## Bi$_2$OS$_2$ in Cmc2$_1$
HSE06+SOC results
Seebeck coefficient S of the undoped material at 900 K: -164 μV/K

## V$_2$MgO$_2$F$_6$ in P1, at a temperature of 300 K
r2SCAN+U results
grain-interior phonon thermal conductivity parallel to a at 100 nm grain size: 3.1 W m-1 K-1
b-axis κ$_{ph}$ within one 100 nm crystallite: 3.2 W m-1 K-1
c-axis κ$_{ph}$ within one 100 nm crystallite: 1.9 W m-1 K-1

## CaSc2TiO6 in R3
r2SCAN meta-GGA results
u$_{rms}$ of Ca along c at 298 K: 0.090 Å
rms displacement of Ca perpendicular to c at 298 K: 0.078 Å
u$_{rms}$ of Sc along c at 298 K: 0.070 Å
rms displacement of Sc perpendicular to c at 298 K: 0.067 Å
u$_{rms}$ of Ti along c at 298 K: 0.067 Å
rms displacement of Ti perpendicular to c at 298 K: 0.064 Å

## InAl7N8 in Cm
r2SCAN meta-GGA results
fixed-lattice el-ph contribution to dE_g/dT at 300 K: -0.42 meV/K
constant-volume zero-point band-gap renormalisation: -333 meV
fixed-lattice el-ph ΔE$_g$(300 K) including ZPR: -391 meV

## half-Heusler PdYSb in F$\bar{4}$3m, conduction electrons
HSE06+SOC results
S at carrier concentration 1e+18 cm⁻³ and T = 900 K: 18 μV/K
S at carrier concentration 1e+19 cm⁻³ and T = 900 K: -95 μV/K
S at carrier concentration 1e+20 cm⁻³ and T = 900 K: -287 μV/K
S at carrier concentration 1e+21 cm⁻³ and T = 900 K: -124 μV/K

## Mg3ZnO4 in R-3m, at 600 K
r2SCAN meta-GGA results
Λ$_{median}$ of heat-carrying phonons: 3.8 nm
v$_{median}$ of heat-carrying phonons: 4.0 km/s
median relaxation time of heat-carrying phonons: 0.96 ps

## Mg$_4$TeSe$_3$ in R3m, conduction electrons
r2SCAN+SOC results
peak τ-scaled power factor σS²/τ at 600 K under the constraint abs(S) ≥ 100 μV K⁻¹: 5.2 ×10¹⁰ W/(m K² s)
peak τ-scaled power factor σS²/τ at 900 K under the constraint abs(S) ≥ 100 μV K⁻¹: 12 ×10¹⁰ W/(m K² s)

## WTa in Fd$\bar{3}$m
PBEsol+SOC results
dimensionless electron–phonon coupling (EPC) strength λ: 0.36
Σλ_ν/λ for the three lowest phonon branches (ν = 1–3): 37 %
critical temperature for superconductivity: 0.11 K
anisotropic superconducting transition temperature: 0.13 K
McMillan superconducting critical temperature: 0.14 K
Allen-Dynes superconducting critical temperature: 0.14 K